| Crystal | System | Functional | Remark | Result |
|---|---|---|---|---|
| single N atom inserted into amorphous Ta75Si25 | in one cell, highest saddle point of the easiest endless diffusion path, with Ta neighbours at 1.96, 1.97, 2.05 and 2.08 Å, ZPE neglected | r²SCAN | not checked against measurements; for H in metallic glasses such barriers are mostly above the measured ones; a learned potential made the glass | permeation activation energy E_P per atom with respect to N2 gas -0.74 eV; diffusion barrier 2.36 eV |
| single He atom inserted into amorphous TaN | in one cell, at the highest saddle of the easiest endless path, with nearby atoms Ta 1.91, N 2.08, Ta 2.27 Å away, without zero-point energy | PBEsol on rescaled r²SCAN geometries | not checked against measurements; one hop may have a higher saddle; an unconverged hop may be higher; for H in metallic glasses such barriers are mostly above the measured ones; a learned potential made the glass | permeation activation energy E_perm per helium atom, from the gas phase 3.13 eV; diffusion barrier 2.49 eV |
| single O atom inserted into amorphous W64B20N16 | averaged over structural models, ZPE neglected | PBEsol on rescaled r²SCAN geometries | not checked against measurements; an unconverged hop may be higher; for H in metallic glasses such barriers are mostly above the measured ones; a learned potential made the glass | overall activation barrier per atom for permeation from triplet O2 in the gas phase -0.38 eV |
| an extra O atom in amorphous W50Si20N30 | mean over cells, without zero-point energy | r²SCAN | not checked against measurements; an unconverged hop may be higher; for H in metallic glasses such barriers are mostly above the measured ones; a learned potential made the glass | overall activation barrier per atom for permeation from triplet O2 in the gas phase -0.67 eV; diffusion barrier 2.59 eV |
| single H atom inserted into amorphous Ru80P20 | in one cell, at the highest saddle of the easiest endless path, with nearby atoms Ru 1.74, Ru 1.76, Ru 1.83, Ru 2.10, Ru 2.21 Å away, without zero-point energy | RPBE on rescaled r²SCAN geometries | the same calculation in r2SCAN missed its lab check on diffusion barriers; for H in metallic glasses such barriers are mostly above the measured ones; a learned potential made the glass | permeation activation energy E_P per atom with respect to H2 gas 0.76 eV; diffusion barrier 0.60 eV |
| single C atom inserted into amorphous W64B20N16 | in one cell, highest saddle point of the easiest endless diffusion path, with W neighbours at 1.95, 1.97, 2.04 and 2.48 Å, ZPE neglected | RPBE on rescaled r²SCAN geometries | not checked against measurements; for H in metallic glasses such barriers are mostly above the measured ones; a learned potential made the glass | activation energy of permeation per atom, from diamond 2.21 eV |
| single Cl atom inserted into amorphous Ru70Ta30 | in one cell, at the highest saddle of the easiest endless path, with nearby atoms Ru 2.29, Ru 2.37, Ta 2.38, Ta 2.42, Ru 2.48, Ru 2.68, Ta 3.01 Å away, without zero-point energy | r²SCAN | not checked against measurements; for H in metallic glasses such barriers are mostly above the measured ones; a learned potential made the glass | permeation activation energy E_P per atom with respect to Cl2 gas 2.75 eV; diffusion barrier 2.28 eV |
| single F atom inserted into amorphous W2C | averaged over structural models, ZPE neglected | PBEsol on rescaled r²SCAN geometries | not checked against measurements; the search's rougher settings may have chosen the wrong site or path; the chain of hops may not join up in DFT; an unconverged hop may be higher; for H in metallic glasses such barriers are mostly above the measured ones; a learned potential made the glass | permeation activation energy E_P per atom with respect to F2 gas 0.99 eV |